rev-vdW-DF2 gives Sn5S3Se7 [P3m1] a calculated widest band gap in the vicinity of the Fermi level of 0.501 eV and a calculated ε(lowest unoccupied) − ε(highest occupied) of 0.501 eV.